Within rev-vdW-DF2, the reaction BH3* → BH2* + H* on Ir(111) precovered with 1.9 acac per nm² (1.61 nm² cell, acac: acetylacetonate) (remark: this method missed its lab check on clean surfaces' barriers; the saddle is mainly another motion than the bond's breaking; further bonds break past the saddle) is found to have an activation barrier from the adsorbed reactant of 0.04 eV and a reverse activation barrier from the separately adsorbed products of 0.04 eV.

Within RPBE ΔSCF on r²SCAN+rVV10 geometries, an N atom (in C6H18N3Ti; bonded to 2 C and Ti, and to Ta of the surface; one of 2 alike) of the adsorbed product of the step Ti(NMe2)4 → Ti(NMe2)3* + NMe2* on Ta(110) (clean surface) (adsorbate coverage of 0.81 per nm²) (remark: its lab check passed, but had no case like this; the product may have lower forms) is found to have a core-level N 1s binding energy (from the Fermi level, calibrated to one measured line) of 398.60 eV.

Within HSE06 on r²SCAN geometries, an H atom (of a hydroxyl; nearest O at 0.970 and 2.24 Å; its O has Ga at 1.94 Å (which has 5 O), In at 2.32 Å (6 O), In at 2.59 Å (5 O)) at interstitial H (charge -1; as a hydroxyl; nearest metals Ga at 2.3 Å, Ga at 2.6 Å, In at 2.6 Å, In at 2.9 Å and Ga at 3.1 Å) in amorphous In-Ga oxide (In:Ga = 1:1) (remark: such values missed their lab check, which had only other elements; a learned potential made the glass; metals trap two of the electrons, and in HSE06 such forms are almost never as stable as charge +1; includes a lasting rearrangement of the glass) is found to have a quadrupole coupling C_Q of ²H of 0.293 MHz and a field-gradient asymmetry η of 0.03.

N on B's site next to interstitial H in h-BN (P63/mmc) (at the measured lattice, charge 0, spin 1/2, about Cs symmetry) was studied in r²SCAN on HSE06 geometries, where its net spin on all the B atoms equals 0.15 electrons, its net spin on all the H atoms equals 0.01 electrons and its net spin on all the N atoms equals 0.84 electrons.